First-principles data

O dangling bond (backed by one Si) with added F near the interface of SiO2 on Si(001), 4.0 Å into the amorphous SiO2 from interface 1; HSE (remark: one site in one model; the site was built around H, so may be tight; a lower structure may be missing; the passivant doesn't stay bonded at the defect; the defect moves or rebonds away from this site; not checked against measurements); binding energy (positive if bound) relative to interstitial F 4.3 Å into the amorphous SiO2 (Fermi level at the VBM of Si): -0.51 eV; binding energy (positive if bound) relative to interstitial F 4.3 Å into the amorphous SiO2 (Fermi level at mid-gap of Si): -1.05 eV; binding energy (positive if bound) relative to interstitial F 4.3 Å into the amorphous SiO2 (Fermi level at the CBM of Si): -1.05 eV